We ran r²SCAN, of the electrons alone, at long wavelengths on NaTbSiO₄ (No. 62) and found that its refractive index is 1.701 and its birefringence is 0.048.
When BiSbOS₂ (No. 129) is calculated with r²SCAN+rVV10, the hole mass in the heaviest direction is 4.72 mₑ, the holes' distance to the next band at their edge is 0.21 eV, the electrons' least distance to the next band, among the states near their edge is 0.00 eV, the holes' least distance to the next band, among the states near their edge is 0.00 eV and the mean mass of the heavier carrier is 0.17 mₑ.